{"formula": "B-Nb2O5", "sg": "C2/c", "case": "As on O's site, on the 8f site with 2 Nb neighbours at a mean 1.94 Å", "xc": "DFT-HSE06", "remark": "this charge state isn't settled", "distance from the As atom to its nearest neighbour, O (charge +7) [Å]": 1.79, "displacement of the As atom from the lattice site (charge +7) [Å]": 2.12}
{"formula": "alpha-Al2O3", "sg": "R-3c", "case": "Y_{Al}-Y_{Al}, charge -1, spin 1/2, about C1 symmetry, nucleus: O with 3 Al at 1.81 to 2.04 Å and 1 Y at 2.26 Å, 3.09 Å from the atom with the most spin", "xc": "DFT-HSE06", "isotropic ¹⁷O hyperfine coupling a [MHz]": -51.6, "axial ¹⁷O hyperfine coupling b (A∥ = a + 2b) [MHz]": -3.29, "quadrupole coupling eQVzz/h of ¹⁷O [MHz]": 3.63, "field-gradient asymmetry η": 0.54, "net spin on the atom (in its Voronoi cell) [electrons]": 0.057, "net s spin on the atom (in its PAW sphere) [electrons]": 0.005}
{"formula": "gaseous Ru(NH2)F4", "xc": "r2SCAN-D4//ωB97X-D3(BJ)", "energy of the quartet relative to the doublet [kJ/mol]": 2.7}
{"formula": "H3PO4-induced splitting of VO(OH)2-OVO(OH)2 (V2O5 model cluster) at its V–O bond under aqueous conditions", "case": "3 additional explicit waters, etchant concentration 1 mol/L, via initial coordination of the entering group to the metal", "xc": "ωB97M-V/SMD//B3LYP-D4", "remark": "this method missed its lab check; includes the metal's uptake of water; the metal may hold too few waters; forms with a further bridge, which can be much lower, were left out", "Gibbs energy of the second intermediate relative to the separated reactants (with the bond whole and a new group other than water on the metal, 25 °C) [kJ/mol]": 31.4}
{"formula": "short-circuited Pt(111)/wurtzite Al0.67Sc0.33N(0001)/Pt(111) capacitor", "case": "8 cation planes thick, ordered alloy with zigzag chains of the rarer cation, fcc Pt strained to fit the film, abrupt single-domain model, with Sc in place of all the outermost cations at its top interface, polarized toward the top interface, at the interface that the polarization points toward", "xc": "r2SCAN+rVV10", "remark": "not checked against measurements", "areal density of contacts from the film's Sc to the electrode's Pt [per nm²]": 28.9, "shortest length of contacts from the film's Sc to the electrode's Pt [Å]": 2.70, "mean length of contacts from the film's Sc to the electrode's Pt [Å]": 3.04}
{"formula": "fluorinated bixbyite In2O3(111) with 3.4 F/nm²", "case": "ligand transfer F* + GaCl3 → Cl* + GaFCl2, which hands Cl to a top In atom (originally bonded to 3 O and 3 F), periodic surface cell, 1.78 nm² in area", "xc": "transition-state theory on ωB97M-V//r2SCAN+rVV10", "remark": "r2SCAN+rVV10 missed its lab check on barriers; a higher saddle may lie on the way; the products lie above the transition state; the reagent may bind far more strongly at the surface's O", "log10 of the rate constant of crossing the barrier in s⁻¹ (from the adsorbed state, 150 °C)": -3.3, "log10 of the rate constant of crossing the barrier in s⁻¹ (from the adsorbed state, 250 °C)": -0.4, "log10 of the rate constant of crossing the barrier in s⁻¹ (from the adsorbed state, 350 °C)": 1.6}
{"formula": "V_N + F near the HfO2/GaN(0001) interface", "case": "interface 1 (HfO2 on Ga-polar GaN(0001)), 1.5 Å into the GaN", "xc": "HISS", "remark": "one site in one model; a metastable level in HSE06; includes a wider rearrangement of the stack; its depth differs with its charge; the same calculation in HSE06 missed its lab check", "transition level above valence band of GaN (+1/0) [eV]": 2.68}
{"formula": "reaction H2* → 2 H* on Al-terminated D023-ZrAl3(110)", "xc": "r2SCAN+rVV10//rev-vdW-DF2", "remark": "the same calculation in rev-vdW-DF2 missed its lab check; DFT didn't follow the whole path", "activation barrier from the adsorbed reactant [eV]": 0.51, "energy of the transition state relative to the gas-phase reactant [eV]": 0.46}
{"formula": "HfB2", "sg": "P6/mmm", "case": "Co_{Hf} center", "xc": "optB86b-vdW on r2SCAN geometries", "remark": "not checked against measurements; may not be converged with the cell's size", "solution energy (against bulk Co and bulk Hf) [eV]": 4.54}
{"formula": "interstitial C at the Σ7 (321)[-111] symmetric tilt grain boundary in bcc W", "case": "carbon at an areal density of one atom per 0.38 nm² of interface, tensile loading normal to the interface at 0 K, transverse lattice held constant, 60-site bicrystal with a minimum width of 5.5 Å and interfaces 13 Å apart, strain based on the impurity-free bicrystal's length", "xc": "DFT-r2SCAN", "distance between the C-W neighbours that the load stretches most (at 0% strain) [Å]": 2.51, "radius of the largest void, to the nearest nucleus (at 0% strain) [Å]": 2.1}
{"formula": "SiI2N(CH3)2* → SiIN(CH3)2* + I* on the Si/Ti-terminated C54-TiSi2(131) surface (lattice parameters a < b < c)", "xc": "optB88-vdW//rev-vdW-DF2", "remark": "the same calculation in rev-vdW-DF2 missed its lab check; an adsorbate has partly split; no saddle was found on the path", "energy of the proposed path's top above the adsorbed reactant [eV]": 0.00}
{"formula": "HfZrO4", "sg": "Pc", "case": "Au_{Hf} center, μ_tot(q = -4) = 1 μB, μ_tot(q = -5) = 0 μB, q = -4 in a metastable atomic configuration", "xc": "DFT-HSE06", "remark": "one charge is never the lowest (negative U); it has rearranged away from the named sites; an unsure charge correction; such energies were too low in their lab check", "vertical emission energy if radiative (electron capture at charge -4) [eV]": 0.85, "vertical photoionization energy (electron release from charge -5) [eV]": 2.99}
{"formula": "GaAs", "sg": "F-43m", "case": "P_As at the Ga core of the 30° Shockley partial dislocation, Burgers vector 1/6⟨112⟩, line along ⟨110⟩, glide plane (111), core structure: glide set, with its core atoms paired along the line, one defect per 16.0 Å of line", "xc": "HSE06 on r2SCAN geometries", "remark": "the same calculation in r2SCAN missed its lab check in Si", "binding energy to the dislocation (positive if they attract, charge 0) [eV]": 0.08}
{"formula": "gaseous Si(NH2)(NMe2)", "case": "name: amido(dimethylamido)silicon", "xc": "G0W0@ωB97X-D3(BJ)//ωB97X-D3(BJ)", "remark": "not checked against measurements", "binding energy of occupied level 11 (counted from the highest, with levels of like energy grouped) [eV]": 20.7, "binding energy of occupied level 12 (counted from the highest, with levels of like energy grouped) [eV]": 23.1, "binding energy of occupied level 13 (counted from the highest, with levels of like energy grouped) [eV]": 26.6, "binding energy of occupied level 14 (counted from the highest, with levels of like energy grouped) [eV]": 27.8}
{"formula": "pristine Si0.5Ge0.5(100) with buckled dimers in a p(2×2) arrangement", "case": "Cl atom (bonded to Mo) of intact adsorbed MoO2Cl2, adsorbed at a surface density of 0.82 × 10¹⁴ per cm²", "xc": "r2SCAN ΔSCF on r2SCAN+rVV10 geometries", "remark": "not checked against measurements; one random arrangement of the alloy; at best metastable, as a reacted form is lower", "initial-state part of the Cl 2p3/2 shift (relative to Cl bonded to Mo in gaseous MoO2Cl2) [eV]": -0.76}
{"formula": "dissociation of aqueous [Hf(HPO4)(H2PO4)(OH)(H2O)3] into [Hf(HPO4)2(OH)(H2O)2]⁻, H⁺ and H2O", "case": "ligand, in any protonation state: phosphate", "xc": "ωB97M-V/SMD//B3LYP-D4 with 12 explicit outer waters", "remark": "this method missed its lab check; the method's mean absolute error on like measurements is 1.6 log units", "pKa at 25 °C": 2.0, "standard Gibbs energy of reaction at 25 °C [kJ/mol]": 11.5}